First-principles data

Calculations on Ru impurity at the fcc-Cu Σ13(431)[-111] STGB (area per solute atom of 0.98 nm²) with r2SCAN (remark: this method missed its lab check) yield a lowest segregation energy, referenced to a substitutional site in bulk Cu (negative values favour segregation) of -0.12 eV.
With RPBE//r²SCAN+rVV10, we obtain for the removal of one surface atom as GeH(g) on Si0.5Ge0.5(100)-(2×1), with one H on each dimer atom, after adsorbing 6.5 O per nm² (1.23 nm² cell) (remark: not checked against measurements; a rebuilt layer, which a real surface needn't reach; an upper bound; one random arrangement of the alloy) an energy cost of removal at the easiest site found, with any ligands abstracted from the surface of 3.89 eV.
With rev-vdW-DF2, we obtain for the dissociation of Ta(CH₃O)₃(NH₃)* into Ta(CH₃O)₃(NH₂)* and H* on N-terminated ε-TaN(10-11) (remark: this method puts whole depositions too far uphill) a ΔE of reaction with adsorbates at infinite separation of -1.69 eV.
With transition-state theory on rev-vdW-DF2//r²SCAN+rVV10, we obtain for the reaction Hf(NMe2)4 → Hf(NMe2)3* + NMe2* (Hf(NMe2)4 = tetrakis(dimethylamido)hafnium) at a full inhibitor layer of ethanol (bound by EtOH → C2H5O* + ½ H2; 5.9 per nm²), less one molecule per cell, on pristine Mo(110) (10 Pa gas pressure, 1.54 nm² cell) (remark: not checked against measurements; the inhibitors move aside, over an unknown barrier; the reference layer relaxed to a lower form; with estimated vibrations) a base-10 logarithm of the unimolecular rate constant from the adsorbed state in s⁻¹ at 250 °C of -16.9.